Computed values

According to non-SCC DFTB (tight binding), 2H-SiC (P63mc) (started as wurtzite) has a structural energy difference relative to the R3m form of 8.99 meV atom⁻¹.